Simulation summary

1. monoclinic HfO2 (P21/c), interstitial Ta, charge +2, spin 1/2, about C1 symmetry, nucleus: O with 4 Hf at 2.15 to 2.46 Å, 1 Ta at 2.39 Å and 1 O at 2.41 Å, 2.39 Å from the atom with the most spin: HSE06 net p-electron spin within the atom's projector augmented-wave sphere 0.001 electrons
2. alpha-quartz silica, nearest-neighbor Al_Si–Hᵢ pair, charge +1, spin 1/2, about C1 symmetry, nucleus: O with 1 Si at 1.61 Å and 1 Al at 1.69 Å, 2.65 Å from the atom with the most spin: HSE06 (remark: HSE06, which gave the structure, may spread the hole too far) net p-electron spin within the atom's projector augmented-wave sphere 0.210 electrons
3. alpha-alumina, point defect As_Al, charge +1, spin 1/2, about C3 symmetry, nucleus: O with 3 Al at 1.87 to 1.99 Å and 1 As at 1.93 Å, 1.93 Å from the atom with the most spin, mean of 3 alike: HSE06 (remark: this charge is never the stable one) net p-electron spin within the atom's projector augmented-wave sphere 0.116 electrons